Calculated properties

According to r2SCAN meta-GGA, the (210) facet of FeSi-type osmium monosilicide has a surface energy per unit area of 2.53 J m-2.
According to r2SCAN+rVV10, the (110) surface of stannite CuZn2GaSe4 [I-42m] has a surface energy per unit area of 0.57 J m-2.
According to r2SCAN+rVV10, the (001) facet of Sr-Pt-Cd compound Sr₂Pt₂Cd [Immm] has a surface energy per unit area of 0.87 J m-2.
At the r2SCAN meta-GGA level, the (311) surface of Co2MnSn [Fm-3m] shows a surface energy per unit area of 1.72 J m-2.
According to r2SCAN+rVV10, the (112̄2) facet of W₅N₆ (tungsten nitride) [P6₃/mcm] has a surface energy per unit area of 3.14 J m-2.
At the r2SCAN meta-GGA level, the (101) facet of Y-Pd-Al compound YPdAl [Pnma] shows a surface energy per unit area of 1.23 J m-2.
At the r2SCAN meta-GGA level, the (101̄2) facet of Y₂CTe [P6₃/mmc] shows a surface energy per unit area of 0.95 J m-2.
At the DFT (PBEsol) level, the (010) facet of La-Ir-In compound LaIrIn₂ [Cmcm] shows a surface energy per unit area of 0.96 J m-2.